We ran DFT-r2SCAN on a (001)-oriented Y5Si3N9 surface (space group Cmce) (remark: may be polar) and found that its surface energy γ is 2.09 J m-2.